1. GeSi3 (P-6m2): DFT-r2SCAN mean atomic volume 20.7 Å³/atom
2. YAgO2 (C2/m): r²SCAN+D3(BJ)-ATM E_f -2.50 eV per atom
3. Si2CGe (P63mc, No. 186), -2.25% (0001) biaxial strain, out-of-plane dimension fixed: rMGGAC DOS within ~0.2 eV of EF 0.149 states/eV per atom
4. ZrNb3C2N2 (P4/mmm): PET-OMat-S (machine-learned potential) (remark: without LO-TO splitting) highest-frequency Γ mode without LO–TO splitting 608 cm^-1
5. HfTiO4 (I41md), +3.6% uniaxial strain along [001]: DFT-PBEsol lowest zone-center optical phonon frequency (negative if imaginary) -60.11 cm^-1
6. MgHgSn2As3P (P1): vdW-DF2 calculated bandgap energy 0.00 eV
7. Be3CdSe2Te2 (C2, No. 5): DFT-r2SCAN mean atomic volume 22.4 Å³/atom
8. MgPtIn (F-43m, No. 216): SOGGA DOS within ~0.2 eV of EF 0.440 states/eV per atom, Fermi-surface average of vF 9.061 10⁵ m/s, arithmetic mean of the Voigt and Reuss shear moduli 24.39 GPa, VRH-averaged elastic modulus E 67.44 GPa, stiffness matrix element C11 130.9 GPa, stiffness matrix element C12 77.88 GPa